First-principles data

## Cu5 Mo1 (space group No. 65)
HSEsol results
DOS within ~0.2 eV of E_F: 0.365 states/eV per atom

## Cs1 H5 K4 (space group No. 12), -0.5% biaxial strain in the (001) plane
MACE-MPA-0 (machine-learned potential) results
volume: 24.2 Å³/atom

## Al2 Hg1 Sr1 Zn1 (space group No. 63)
MS-B86bl results
E_form: -0.35 eV atom⁻¹

## K4 Pd2 Se1 Te3 (space group No. 8)
r2SCAN results
density: 4.396 g/cc
average nearest-neighbor distance ⟨d_NN⟩: 2.943 Å
a: 8.776 Å
lattice parameter b: 10.15 Å
lattice constant c: 7.912 Å
lattice parameter β (conventional cell): 117.0 deg

## In2Ga3AlAs6 (space group P3m1)
PET-MAD-S 1.6 (machine-learned potential) results
volume: 24.7 Å³/atom

## S3 Ta1 Te1 Zr1 (space group No. 156), on the lattice of TaMoS3Te
rVV10 results
remark: without LO-TO splitting
highest-frequency Γ mode without LO–TO splitting: 379 cm^-1

## Nb2 Ru1 (space group No. 139)
r2SCAN results
volume: 16.5 Å³/atom

## Sr2HgO2Cl2 (space group C2/m), -1% biaxial strain in the (001) plane
PBEsol results
volume: 21.3 Å³/atom

## Ba1 I1 Lu1 O6 (space group No. 149)
BLYP results
second-order elastic constant C33: 72.33 GPa
second-order elastic constant C44: 27.48 GPa
ν_H: 0.311
longitudinal wave velocity of the polycrystalline aggregate: 4.458 km s⁻¹
isotropic aggregate V_S: 2.335 km s⁻¹
elastic Debye temperature θ_D: 296.8 K

## Sr2PdH4 (space group I4/mmm)
SevenNet-0 (machine-learned potential) results
volume: 15.6 Å³/atom

## argutite (GeO₂), +1% biaxial strain in the (110) plane
PET-OMAD-S (machine-learned potential) results
total energy per atom referenced to zero strain: 3.635 meV/atom
mean biaxial stress (tension positive): 6.045 GPa

## F6 Sb1 Sc1 (space group No. 12)
LDA results
theoretical band-gap energy: 4.25 eV

## Cd1 Se2 Te6 Zn7 (space group No. 25), +1.6% biaxial strain in the (010) plane
r2SCAN results
a: 4.354 Å
lattice parameter b: 8.490 Å
lattice constant c: 12.29 Å
density: 5.460 g/cc
average nearest-neighbor distance ⟨d_NN⟩: 2.609 Å
shortest Cd nearest-neighbour distance: 2.797 Å

## Cs1 Ir1 O6 Rb2 (space group No. 225)
HSE06 results
theoretical band-gap energy: 1.47 eV

## F6 Na1 Ta1 (space group No. 225)
PBEsol+D3(BJ)-ATM results
remark: doubtful
orientationally averaged effective hole mass (harmonic average): 5.487 m₀

## Ba2 Cl1 Lu1 O3 (space group No. 129)
MACE-MPA-0 (machine-learned potential) results
bulk modulus K: 61 GPa